Computed values

We ran rev-vdW-DF2 on Ni(EtCp) adsorbed on Al-terminated NiAl(100) and found that its shortest Ni-Al distance (adsorbate Ni, surface Al) is 2.45 Å, its shortest bond from adsorbate Ni to surface Ni is 2.76 Å, its longest intra-adsorbate C-C bond length is 1.53 Å and its longest Ni-C bond length in the adsorbate is 2.17 Å. We ran rev-vdW-DF2 on NiCp(NO) adsorbed on Al-terminated Ni2Al3(10-11) (remark: some starts fell apart, so it may be short-lived) and found that its shortest Ni-Al distance (adsorbate Ni, surface Al) is 2.33 Å, its shortest N-Al distance (adsorbate N, surface Al) is 1.87 Å, its shortest O-Al distance (adsorbate O, surface Al) is 1.79 Å, its longest Ni-C bond length in the adsorbate is 2.21 Å, its longest intra-adsorbate C-C bond length is 1.44 Å and its Ni-N bond length of the adsorbed species is 1.85 Å.